Calculated properties

## non-crystalline InGaZnO₄, O atom (bonded to 4 Zn; 2.78 Å from the defect) at an O vacancy holding one H (charge -1; as H on metal; the missing O was bonded to 1 In, 1 Ga and 1 Zn; nearest metals Ga at 1.4 Å, In at 1.7 Å, Zn at 2.2 Å, Zn at 3.3 Å and In at 3.5 Å)
HSE06 on r2SCAN geometries results
remark: such values missed their lab check; a learned potential made the glass; metals trap two of the electrons, and in HSE06 such forms are almost never as stable as charge +1
C_Q(¹⁷O): 2.69 MHz

## amorphous In-Ga-Zn oxide (In:Ga:Zn = 5:1:3), O atom (bonded to 3 In and 1 Zn; 3.13 Å from the defect) at an O vacancy holding one H (charge -1; as H on metal; the missing O was bonded to 2 In, 1 Ga and 1 Zn; nearest metals In at 1.8 Å, In at 1.9 Å, In at 2.7 Å, In at 3.3 Å and Ga at 3.6 Å)
r2SCAN results
remark: such values missed their lab check; a learned potential made the glass; it may ionize in a larger cell; metals trap two of the electrons, and in HSE06 such forms are almost never as stable as charge +1
C_Q(¹⁷O): 2.20 MHz
electric field gradient asymmetry parameter: 0.73

## amorphous 1:3:2 indium-gallium-zinc oxide, O atom (bonded to 3 Ga; 2.92 Å from the defect) at an O vacancy holding one H (charge +1; as H on metal; the missing O was bonded to 1 In and 2 Ga; nearest metals Ga at 1.8 Å, In at 2.1 Å, Ga at 2.8 Å, Ga at 3.2 Å and Ga at 3.2 Å)
LAK on r2SCAN geometries results
remark: such values missed their lab check; a learned potential made the glass
C_Q(¹⁷O): 4.75 MHz

## amorphous In-Ga-Zn oxide (In:Ga:Zn = 4:2:3), O atom (bonded to 2 In, 1 Ga and 1 Zn; to 1 In, 1 Ga and 1 Zn without the defect; 3.80 Å from the defect) at an O vacancy holding one H (charge -1; as H on metal; the missing O was bonded to 3 In and 1 Zn; nearest metals In at 2.2 Å, In at 2.2 Å, Zn at 2.3 Å, In at 2.3 Å and Ga at 3.2 Å)
r2SCAN results
remark: such values missed their lab check; a learned potential made the glass; it may ionize in a larger cell; metals trap two of the electrons, and in HSE06 such forms are almost never as stable as charge +1
C_Q(¹⁷O): -2.66 MHz
electric field gradient asymmetry parameter: 0.65

## amorphous In-Zn mixed oxide with a molar In-to-Zn ratio of 5:1, O atom (bonded to 3 In; 3.50 Å from the defect) at an O vacancy (charge +2; the missing O was bonded to 2 In and 1 Zn; nearest metals In at 1.9 Å, Zn at 2.0 Å, In at 2.2 Å, In at 3.0 Å and In at 3.2 Å)
r2SCAN results
remark: such values missed their lab check; a learned potential made the glass; the structure isn't a minimum in HSE06
C_Q(¹⁷O): 4.97 MHz
electric field gradient asymmetry parameter: 0.35

## amorphous Ga-Zn mixed oxide with a molar Ga-to-Zn ratio of 5:1, O atom (bonded to 2 Ga and 1 Zn; 3.62 Å from the defect) at interstitial H (charge -1; as a hydroxyl; nearest metals Zn at 2.4 Å, Ga at 2.4 Å, Ga at 2.9 Å, Ga at 3.1 Å and Ga at 3.6 Å)
HSE06 on r2SCAN geometries results
remark: such values missed their lab check; a learned potential made the glass; metals trap two of the electrons, and in HSE06 such forms are almost never as stable as charge +1; includes a lasting rearrangement of the glass
C_Q(¹⁷O): -5.66 MHz

## amorphous 1:1:4 indium-gallium-zinc oxide, O atom (bonded to 4 Zn; 2.69 Å from the defect) at interstitial H (charge -1; as H on metal; nearest metals Zn at 1.7 Å, Zn at 1.7 Å, In at 2.8 Å, Ga at 3.0 Å and Zn at 3.4 Å)
HSE06 on r2SCAN geometries results
remark: such values missed their lab check; a learned potential made the glass; usually not the lowest form at this charge; the sign means little, as η is near 1
C_Q(¹⁷O): 2.04 MHz

## amorphous In-Ga-Zn oxide (In:Ga:Zn = 3:1:2), O atom (bonded to 2 In, 1 Ga and 1 Zn; 2.67 Å from the defect) at an O vacancy holding two H (charge 0; as two H on metals; the missing O was bonded to 2 In and 1 Ga; nearest metals In at 1.8 Å, Ga at 2.1 Å, In at 2.4 Å, Ga at 3.1 Å and Zn at 3.4 Å)
r2SCAN results
remark: such values missed their lab check; a learned potential made the glass; includes a lasting rearrangement of the glass
C_Q(¹⁷O): -2.21 MHz
electric field gradient asymmetry parameter: 0.68

## amorphous 2:1:1 indium-gallium-zinc oxide, O atom (bonded to 4 In; 3.73 Å from the defect) at an O vacancy (charge 0; the missing O was bonded to 3 In and 1 Ga; nearest metals In at 1.8 Å, Ga at 1.9 Å, In at 2.6 Å, In at 3.4 Å and In at 3.6 Å)
LAK on r2SCAN geometries results
remark: such values missed their lab check; a learned potential made the glass
C_Q(¹⁷O): 1.38 MHz

## amorphous 1:1:2 indium-gallium-zinc oxide, O atom (of a hydroxyl; neighbours Zn at 1.91 Å (which has 4 O), Zn at 2.05 Å (5 O); H at 0.966 Å; 0.97 Å from the defect) at interstitial H (charge -1; as a hydroxyl; nearest metals Zn at 2.5 Å, Zn at 2.6 Å, Ga at 2.9 Å, In at 3.4 Å and Ga at 3.5 Å)
r2SCAN results
remark: such values missed their lab check; a learned potential made the glass; metals trap two of the electrons, and in HSE06 such forms are almost never as stable as charge +1; the sign means little, as η is near 1
C_Q(¹⁷O): 7.17 MHz
electric field gradient asymmetry parameter: 0.95

## amorphous Ga-Zn mixed oxide with a molar Ga-to-Zn ratio of 1:2, O atom (bonded to 2 Ga at 1.80 to 1.81 Å), defect-free, quenched sample 2
r2SCAN with semicore states results
remark: such values missed their lab check; a learned potential made the glass; the sign means little, as η is near 1
C_Q(¹⁷O): -4.69 MHz